pristine α-Al$_2$O$_3$(1-102), ordered monolayer of the alcohol C18H38O (R-OH → RO* + H*, R = octadecyl, H* on a surface anion), coverage 2.74 molecules nm⁻², 2 per surface cell
functional: rev-vdW-DF2
remark: this kind of calculation missed its lab check; such tilts were far too large
mean tilt angle θ of the tails relative to the surface normal: 61.5 degrees

F-terminated Ge(100)-(2×1) (one F per dimer atom), etch step (*Ge)2(*GeF)GeF + H2O(g) + H2O(g) → (*Ge)2(*GeF)Ge(OH) + HF(g) + H2O(g) (H2O replacing F, with a second H2O as the proton's relay), lateral cell size: 1.28 nm²
functional: rev-vdW-DF2//r²SCAN+rVV10
remark: not checked against measurements
total binding energy of the two coadsorbed reactants relative to the free molecules and surface (negative if bound): -1.37 eV
ΣE(isolated products) − ΣE(isolated reactants): 0.15 eV
energy of the adsorbed products relative to the separated reactants: -1.22 eV
energy required to desorb both gaseous products: 1.37 eV

interstitial hydrogen in amorphous indium tin zinc oxide (In:Sn:Zn = 1:1:1), charge state q = -1, hydroxyl with r(O–In) = 2.09 Å, r(O–Sn) = 2.28, 2.55 Å and r(H···O) = 2.05 Å to the next O
functional: r²SCAN
remark: a learned potential made the glass; this method's wavenumbers just missed their lab check
harmonic vibrational frequency of the O-H stretch: 3416 cm-1
d_O-H: 0.982 Å
Bader charge of H: 0.60 e

the reaction Si2H6* → 2 SiH3* on Si-terminated C54-TiSi2(111) precovered with 5.9 I per nm², 1.36 nm² cell
functional: rev-vdW-DF2
remark: this method missed its lab check on clean surfaces' barriers; the surface itself rearranges; the layer has a lower arrangement that the search missed; the saddle has no imaginary mode on a rigid slab; the layer rearranges into a higher form than its reference, and a lower one may exist
reverse reaction barrier with respect to separately adsorbed products: 1.74 eV

aqueous conversion of [Ce(C5H7O2)(H2O)6]³⁺ (square antiprismatic, singlet, ligand bound by 2 carbonyl O) to [Ce(C5H7O2)(H2O)7]³⁺ (capped square antiprismatic, singlet, ligand bound by 2 carbonyl O), balanced by liquid water; ligand, in any protonation state: acetylacetonate
functional: ωB97M-V/SMD//B3LYP-D4 with no outer waters
remark: not checked against measurements
standard Gibbs energy difference (products − reactants) at 25 °C: 0.0 kJ mol⁻¹

the transition state of the gas-phase oxidative addition Ir(acac)(cod) + SiH2Cl2 → Ir(SiH2Cl)(acac)(cod)Cl, singlet path; acac: acetylacetonate, cod: 1,5-cyclooctadiene
functional: ωB97X-D3(BJ)
magnitude of the imaginary vibrational frequency: 73 cm-1
net Hirshfeld charge on the first reactant moiety: 0.19 e

Ni$_2$Si (dinickel silicide) [Pnma, #62], He at a vacancy trap on the Ni sublattice, lowest-energy Ni site, He coordinated by 5 Si and 8 Ni
functional: r²SCAN
Bader charge on He: -0.11 e
helium atomic volume V from Bader partitioning: 4.8 Å3

4H-SiC(000-1), with one H on each top C atom, after adsorbing 2.0 HF per nm², reaction HF(g) → HF(surface, split or whole), 0.98 nm² cell
functional: RPBE//r²SCAN+rVV10
remark: r2SCAN+rVV10 missed its lab check on metals; a rebuilt layer, which a real surface needn't reach; on the hexagonally stacked one of this polytype's two terraces
coverage-averaged reaction energy, 0 → this coverage: -0.53 eV
mean ΔE$_{rxn}$ from 1.0 nm⁻² up to this coverage: -0.51 eV

distorted form of the adsorbate-free c-TaN(100) surface, Al atom (bonded to 3 C, and to N of the surface) of intact adsorbed AlEt3, coverage = 0.65/nm2
functional: r²SCAN ΔSCF on r²SCAN+rVV10 geometries
remark: its lab check passed, but had no case like this; the thin slab distorts; the surface is metastable, as it has a lower form; the slab is probably too thin, so it may be 0.4 eV off; its calibration, in a metal, may not carry over
binding energy of the Al 2p3/2 photoemission line (zero at the Fermi level, calibrated using one measured line): 73.50 eV

GeO$_2$ film on the Ge(001) substrate, model's 3 Ge atoms bonded to three O and one Ge in the Ge in a stack
functional: PBEsol on HSE06 geometries
remark: atoms' shifts narrowly missed their lab check; one small model of the interface
avg. initial-state Ge 2p CLS vs. mean BE of interior Ge: 0.10 eV
initial-state Ge 2p XPS shift (minimum, referenced to the average peak position inside the Ge): -0.03 eV
maximum initial-state Ge 2p core-level shift relative to the mean line inside the Ge: 0.23 eV

Cr/Ru(0001) (single adatom)
functional: r²SCAN+rVV10
remark: functionals disagree on its spin
shortest distance to an Ru atom at the most stable adsorption site: 2.51 Å
perpendicular height over the clean surface's highest atom, in the most favorable site: 1.93 Å
q$_{Bader}$ at the most stable adsorption site: 0.61 e
adatom local spin magnetic moment, magnitude, by Hirshfeld analysis at the energetically most favourable site: 3.90 Bohr magnetons
hcp−fcc hollow-site energy difference: -0.150 eV

GaN (gallium mononitride), $\mathrm{Be_{Ga}}$-$\mathrm{V_{N}}$ associate, charge +1, spin 1/2, about C3v symmetry, nucleus: Ga with 4 N at 1.94 to 1.95 Å, 3.22 Å from the atom with the most spin
functional: DD-PBE0 on HSE06 geometries
remark: this charge is never the stable one; rough, as it's sensitive to the k-mesh; the isotropic part lacks core polarization
isotropic hyperfine parameter a(⁶⁹Ga): 25.0 MHz
axial hyperfine coupling constant b of ⁶⁹Ga (with A∥ = a + 2b): 0.89 MHz

amorphous In-Ga-Zn oxide (In:Ga:Zn = 2:3:1), O atom (bonded to 2 In, 1 Ga and 1 Zn; 2.83 Å from the defect) at interstitial H (charge -1; as H on metal; nearest metals Zn at 1.6 Å, Zn at 1.8 Å, In at 2.6 Å, Ga at 3.1 Å and Ga at 3.4 Å)
functional: r²SCAN
remark: not checked against measurements; a learned potential made the glass; usually not the lowest form at this charge; includes a lasting rearrangement of the glass; without the cell's charged background, about 0.2 eV higher per unit of positive charge; with the core hole its sign may differ
O 1s binding energy shift without final-state effects, relative to the O average in the defect-free film: -0.45 eV
O 1s binding energy shift without final-state effects, relative to the same atom in the absence of the defect: -0.05 eV

initially clean Cu(110) with 1.4 Br atoms added per nm², recoil ejection of Br from the surface, outermost surface Br, 2-fold coordinated to Cu, kicked straight out along the normal, lateral cell area 0.72 nm², 0 K
functional: r²SCAN
pre-kick mean Br-Cu bond length to the surface: 2.38 Å
Bader charge on the kicked Br atom before the kick: -0.48 e
pre-recoil average Bader net charge of the copper atoms bonded to it: 0.16 e

a-In–Ga–Zn–O with cation ratio In:Ga:Zn = 4:1:1, O atom (bonded to 3 In; 2.83 Å from the defect) at an O vacancy holding one H (charge -1; as H on metal; the missing O was bonded to 4 In; nearest metals In at 1.9 Å, In at 1.9 Å, In at 2.2 Å, In at 2.7 Å and In at 3.9 Å)
functional: r²SCAN
remark: such values missed their lab check; a learned potential made the glass; it may ionize in a larger cell; metals trap two of the electrons, and in HSE06 such forms are almost never as stable as charge +1
C_Q (e²qQ/h) of ¹⁷O: 5.20 MHz
η (EFG): 0.69

a-In–Ga–Zn–O with cation ratio In:Ga:Zn = 3:1:1, In atom (bonded to 5 O; 3.23 Å from the defect) at an O vacancy (charge +2; the missing O was bonded to 2 In, 1 Ga and 1 Zn; nearest metals Zn at 2.3 Å, In at 2.5 Å, In at 2.7 Å, Ga at 2.9 Å and In at 3.1 Å)
functional: HSE06 on r²SCAN geometries
remark: such values missed their lab check, which had only other elements; a learned potential made the glass
QCC C_Q for In-115: 150 MHz